| Formula | Symmetry | System | Theory | Remark | Electron capture cross-section σ_n at 300 K via direct multiphonon emission, defect charge q = 0 before capture [cm²] |
|---|---|---|---|---|---|
| monoclinic HfO2 | #14 | Ta-on-Hf substitution, spin magnetic moments of 1 and 2 μB in charge states 0 and -1, respectively | HISS + one-dimensional multiphonon theory with HSE06 coupling | such values missed their lab check badly, and real capture can be far faster | 3.8e-15 |